{"compound": "AgBP2S6", "system": "sheet", "method": "PBE", "remark": "without LO-TO splitting", "ω_max(Γ) [cm⁻¹]": 664}